| Crystal | Space group | System | Method | Density of states at the Fermi level [states/(eV atom)] |
|---|---|---|---|---|
| Au | No. 225 | free-standing wire, 1.04 nm across and running along [110],, 14 atoms in one repeat length | PBEsol + non-self-consistent spin-orbit coupling on rescaled r²SCAN geometries | 0.430 |